First-principles data

Formula & Symmetry & Functional & ΔHf [eV per atom] \\
\hline
YbInGa & P63mc & DFT (r2SCAN) & -0.60 \\
ZnAg2TeI2 & Imm2 & r2SCAN+rVV10 & -0.33 \\
MnBr3 (manganese tribromide) & P3_1 & r2SCAN+rVV10 & -0.89 \\
GaNaF4 & Cmc2_1 & DFT (r2SCAN) & -2.97 \\